DFT results

compound  symmetry  method  remark  top optical phonon [cm-1]
WGeSi  Cm, #8  SevenNet-0 (machine-learned potential)  without LO-TO splitting  316